CuTe$_3$TiTl(001) surface [P2$_1$/m]
functional: r²SCAN
surface energy: 0.19 J/m2

rhombohedral LaAlO3(0001)/rhombohedral LiCoO2(0001) heterojunction
functional: r²SCAN+rVV10 with HSE06 band edges
valence offset (film less substrate): -1.64 eV
conduction offset (film less substrate): -0.648 eV

NaMgF$_3$(001)/ZnSnF$_6$(01-12) stack
functional: r²SCAN+rVV10 with HSE06 band edges
valence offset (film less substrate): 0.329 eV
conduction offset (film less substrate): 3.61 eV

R-3m PtCoO2(0001) on Fm-3m SrTe(100)
functional: r²SCAN+rVV10
shortest distance across: 2.59 Å
interface dipole: 2.48 eV

SrTiO$_3$(100)/CuSbS$_2$(001) stack
functional: r²SCAN+rVV10 with HSE06 band edges
valence offset (film less substrate): -0.138 eV
conduction offset (film less substrate): 1.56 eV

rutile-type MgF$_2$(101) with a TiAl(101) overlayer
functional: r²SCAN+rVV10 with HSE06 band edges
electron barrier: 2.75 eV

BaMg$_2$Sb$_2$(0001) contacted by Co$_2$FeAl(111)
functional: r²SCAN+rVV10 with HSE06 band edges
remark: this method failed a lab check: a barrier's change between two metals on one substrate
electron barrier: 0.332 eV
hole barrier: 0.834 eV

Cmcm ZrGe2(010) on Fm-3m MgO(100)
functional: r²SCAN+rVV10 with HSE06 band edges
remark: this method failed a lab check: a barrier's change between two metals on one substrate
electron barrier: 2.52 eV
hole barrier: 4.17 eV